Simulation summary

BaMg2AgGa (space group I4mm, no. 107) by AM05 (remark: doubtful: it relaxed to a cell whose proportions differ from the given one's by over 8%) -> volume 25.7 Å³/atom
In5AlN6 (space group R3, no. 146) by DFT-PBEsol -> volume 14.5 Å³/atom
Ag4Cd (space group Immm, no. 71) by DFT-PBEsol -> volume 17.2 Å³/atom
CuBi2CrO6 (space group C2/m, no. 12) by hybrid DFT (HSE06) -> volume 12.1 Å³/atom
BaSrInAsO6 (space group F-43m, no. 216) by DFT (r2SCAN) -> volume 12.7 Å³/atom
Mg2CdHgZnS5 (space group Cm) by DFT (r2SCAN) -> volume 23.1 Å³/atom
RbCsZn2As2 (space group P-3m1, no. 164) by SevenNet-l3i5 (machine-learned potential) -> volume 31.0 Å³/atom
Ta4Nb2C5N (space group Cm, no. 8) by HISS -> volume 11.2 Å³/atom
Sr2ZnCd3Sn2Si2 (space group C2, no. 5) by SG4 -> volume 23.8 Å³/atom
SnSiP2 (space group I-42d) by HISS -> volume 21.3 Å³/atom
CdHg4SSe4 (space group Imm2) by Stillinger-Weber (force field) -> volume 27.4 Å³/atom
TiPtGa (space group P63/mmc) by DFT (r2SCAN) -> volume 15.2 Å³/atom